Within r²SCAN+D3(BJ), a freestanding sheet of Hf3S2SeTe3 in No. 157 (3L) is found to have an ionization potential of 4.84 eV.
Within LDA, a freestanding sheet of ordered Hf0.4Zr0.6Se2 in No. 12 (1 layer thick) is found to have an ionization potential of 5.78 eV.
Within r²SCAN, a (11-20)-oriented surface of hexagonal perovskite rubidium cobalt trichloride (slab thickness = 10.4 Å) (remark: doubtful: the run may have ended in a false, metastable or unconverged electronic or spin state) is found to have an ionization potential of 5.67 eV.
Within LDA, a (110)-oriented surface of SrH4N2 in No. 141 (slab thickness = 7.7 Å) is found to have an ionization potential of 4.35 eV.
The (10-10) surface of Rb2NaRhCl6 in P-3m1 (6.0 Å film) was studied in LDA, where its ionization potential equals 5.33 eV.
Within HSE06, a (001)-oriented surface of PtBiS in No. 198 (slab thickness = 12.6 Å) is found to have an ionization potential of 4.81 eV.
Within HSE06, a (010)-oriented surface of ordered Ge0.75Si0.25 in No. 26 (hydrogen-terminated film, 13.7 Å thick) is found to have an ionization potential of 4.58 eV.
Within HSE06, a slab model of the (100) surface of K2CdGeSe4 (thickness: approx. 8 Å, indexing: ordered cell, substitution: S for outermost Se) is found to have an ionization potential of 6.24 eV.
Within HSE06, a (100)-oriented surface of VCu3O6 in No. 36 (slab thickness = 7.9 Å) is found to have an ionization potential of 8.02 eV.
A neutral cobalt vacancy in a sheet of CoAlCl6 (calculated in a cell of 32 atoms) was studied in HSE06, where its ionization potential equals 8.05 eV.
The (100) surface of K2CaBr4 in C2/m (18.3 Å film) was studied in r²SCAN, where its ionization potential equals 6.24 eV.
A (101)-oriented surface of Hg2SiTe4 in No. 121 (slab thickness = 11.1 Å) was studied in TM, where its ionization potential equals 5.21 eV.
Within r²SCAN+rVV10, a lead substitutional on tin (next to 4 S and 2 Se) in a sheet of HfSn2S3Se3 (25% Pb doping) is found to have an ionization potential of 6.38 eV.
Within r²SCAN+D3(BJ), a freestanding sheet of copper sulfate (CuSO4) in No. 11 (1 layer thick) (remark: not the ground state) is found to have an ionization potential of 7.73 eV.
The (100) surface of Ag2CuPS4 in I-4 (11.1 Å film) was studied in HSE06, where its ionization potential equals 6.47 eV.
Within PBEsol, the (11-20) surface of AlBNP in P3m1 (7.9 Å film) is found to have an ionization potential of 5.23 eV.
Within PBEsol+D3(BJ), a (100)-oriented surface of Mg2Cd3STe4 in No. 44 (slab thickness = 6.7 Å) is found to have an ionization potential of 5.51 eV.
Within HSE06, a (100)-oriented surface of PbB2Se4 in No. 97 (slab thickness = 3.7 Å) is found to have an ionization potential of 5.69 eV.
Within r²SCAN+D3(BJ), a sheet of AlCl3 in R-3 (1 layer) is found to have an ionization potential of 8.29 eV.
Within TASK, a neutral Ga vacancy in a sheet of RhGaSe3 (20-atom cell) is found to have an ionization potential of 5.63 eV.
The (010) surface of K2AgAuS2 in C2/m (9.5 Å film) was studied in PBEsol, where its ionization potential equals 4.49 eV.
A freestanding sheet of germanium telluride (GeTe) was studied in HSE06, where its ionization potential equals 4.61 eV.
Within PBEsol, the (001) surface of monoclinic GeO2 in P21/c (7.0 Å film) is found to have an ionization potential of 7.74 eV.
Within PBEsol, a (010)-oriented surface of double perovskite Ca2AlTaO6 (slab thickness = 10.8 Å) is found to have an ionization potential of 5.97 eV.